Simulation summary

| formula | space group | method | result |
|---|---|---|---|
| Sr₇H₁₂At₂ | P6̄, hexagonal | r2SCAN shifted to the HSE06 gap | refractive index in the long-wavelength limit 2.03; ε∞ 4.12; index of refraction at 589 nm 2.11; long-wavelength birefringence 0.020; optical birefringence at 589 nm 0.030; Abbe coefficient 19 |
| RbAgNpCl6 | P-31c | r2SCAN+U | VBM-referenced center of mass of the occupied Np 5f partial DOS -1.51 eV; n(Cl 3p) per atom summed over filled states 5.4; VBM-referenced center of mass of the occupied Cl 3p partial DOS -2.40 eV |
| SnCrEu₂O₆ | Fm3̄m, cubic | r2SCAN+U | ΔHf -2.67 eV per atom |
| SnSr₂S₅ | P2₁2₁2, orthorhombic | DFT (r2SCAN) | elastic constant C11 93.4 GPa; elastic constant C12 29.5 GPa; elastic constant C13 34.8 GPa; elastic constant C22 69.8 GPa; elastic constant C23 30.4 GPa; elastic constant C33 75.8 GPa |
| Al₂Zr₅Sb | I4/mcm, tetragonal | DFT (r2SCAN) | unscreened Drude ħω_p 2.39 eV; minimum Drude plasma frequency over polarization directions 2.06 eV; energy of the lowest plasmon mode 16.35 eV; solar-weighted absorptance of an optically thick sample 47 %; daylight transmittance of a 10 nm film 29 %; hyperbolic bandwidth 0.00 eV |
| SrKB₁₂ | Fm3̄m, cubic | DFT (r2SCAN) | volume 10.6 Å³/atom |
| NbMoSi | P-62m | DFT (r2SCAN) | principal component of the electric field gradient at the niobium site 6.75 ×10²¹ V/m²; EFG asymmetry parameter η at the Nb site 0.30; magnitude of CQ(Nb) 52.2 MHz; highest-frequency Nb NQR line 8.64 MHz; principal component of the electric field gradient at the molybdenum site 4.31 ×10²¹ V/m²; EFG asymmetry parameter η at the Mo site 0.98 |
| Zn₃Ni₂Y₄ | P2/m, monoclinic | DFT (r2SCAN) | elastic constant C44 35.9 GPa; elastic constant C55 28.2 GPa; elastic constant C66 28.4 GPa; elastic constant C15 4.7 GPa; elastic constant C25 0.0 GPa; elastic constant C35 -6.9 GPa |